{"compound": "monoclinic zirconia", "system": "La-on-Zr substitution, charge +1, spin 1, about C1 symmetry, nucleus: Zr with 7 O at 2.03 to 2.33 Å, 3.96 Å from the atom with the most spin", "method": "HSE06", "remark": "a lower, rearranged state exists; the isotropic part is numerically unsure by about 3 MHz; the isotropic part lacks core polarization", "A(⁹¹Zr) principal value (smallest in magnitude) [MHz]": -1.88, "intermediate-magnitude principal value of the ⁹¹Zr hyperfine tensor [MHz]": -1.96, "⁹¹Zr principal hyperfine coupling constant of largest magnitude [MHz]": -8.17}